RuSi2Al6 (P-62m), on the lattice of RuGa2Al6
functional: DFT (PBEsol)
remark: doubtful
DOS near E_F (about ±0.2 eV): 0.407 states/eV per atom

MoIrSi (Imma), with the lattice vectors of MoIrAl
functional: WC
DOS near E_F (about ±0.2 eV): 0.577 states/eV per atom

WMoRu5Cu (Amm2), with the lattice vectors of WMoRu5Ag
functional: r2SCAN+SOC
DOS near E_F (about ±0.2 eV): 0.797 states/eV per atom

HfTaNb (Imma), with the lattice vectors of HfTaW
functional: HISS+SOC
DOS near E_F (about ±0.2 eV): 1.342 states/eV per atom

TaCu (P-6m2), with the lattice vectors of TaAl
functional: vdW-DF
DOS near E_F (about ±0.2 eV): 0.757 states/eV per atom
average Fermi velocity: 3.949 10⁵ m/s

MoNiSi2 (P4/nmm)
functional: DFT (PBEsol)
DOS near E_F (about ±0.2 eV): 0.233 states/eV per atom
Hill shear modulus: 117.1 GPa
Hill-averaged Young's modulus: 296.2 GPa
second-order elastic constant C11: 332.6 GPa
second-order elastic constant C12: 176.7 GPa
second-order elastic constant C13: 137.8 GPa

VNbMo4 (P-3m1)
functional: HSE06 hybrid DFT
remark: doubtful
DOS near E_F (about ±0.2 eV): 0.455 states/eV per atom

PtRuAl2 (Fm-3m)
functional: DFT (PBEsol)
DOS near E_F (about ±0.2 eV): 0.302 states/eV per atom
average Fermi velocity: 4.694 10⁵ m/s
Hill shear modulus: 95.20 GPa
Hill-averaged Young's modulus: 249.6 GPa
second-order elastic constant C11: 306.4 GPa
second-order elastic constant C12: 176.6 GPa